First-principles data

crystal & space group & system & theory & remark & result \\
\hline
trigonal ZrSi3C2Ge2 & P3m1 & - & r2SCAN & - & near-Fermi-level density of states (DOS, window half-width ≈ 0.2 eV) 0.249 states/eV per atom \\
cubic TaSi3Ge4 & P-43m & - & LDA & - & near-Fermi-level density of states (DOS, window half-width ≈ 0.2 eV) 0.438 states/eV per atom; isotropic shear modulus μ (Hill approximation) 24.39 GPa; modulus of elasticity (Hill average) 66.56 GPa; elastic stiffness constant C11 107.0 GPa; elastic stiffness constant C12 69.16 GPa; elastic stiffness constant C44 28.93 GPa \\
monoclinic NiPd2PtSi4 & Pm & -2% biaxial strain in the (001) plane & LDA & - & near-Fermi-level density of states (DOS, window half-width ≈ 0.2 eV) 0.301 states/eV per atom; E_strain 9.707 meV per atom; average in-plane normal stress (+ tensile, − compressive) -5.290 GPa \\
orthorhombic NbTa3C4 & Cmmm & -1% uniaxial strain along [010] & PBE & - & near-Fermi-level density of states (DOS, window half-width ≈ 0.2 eV) 0.336 states/eV per atom; E_strain 2.452 meV per atom; applied uniaxial stress (σ > 0 for tension) -7.348 GPa \\
monoclinic Pb2Si3 & Cm & - & r2SCAN & doubtful & near-Fermi-level density of states (DOS, window half-width ≈ 0.2 eV) 0.048 states/eV per atom \\
tetragonal Zn2HfSr & P4/mmm & +2% uniaxial strain along [001], other dimensions held & r2SCAN & - & near-Fermi-level density of states (DOS, window half-width ≈ 0.2 eV) 0.468 states/eV per atom \\
4H-Au & P63/mmc & - & LDA & - & near-Fermi-level density of states (DOS, window half-width ≈ 0.2 eV) 0.249 states/eV per atom \\
In2NAs & P3m1 & +1% biaxial strain in the (0001) plane, other dimensions held & r2SCAN & - & near-Fermi-level density of states (DOS, window half-width ≈ 0.2 eV) 0.165 states/eV per atom \\